Computed values

Formula  Space group  Method  Mean density of states in a window of roughly ±0.4 eV centred on E_F [states/eV per atom]
Co2HfGa  P4/mmm  BLYP  0.808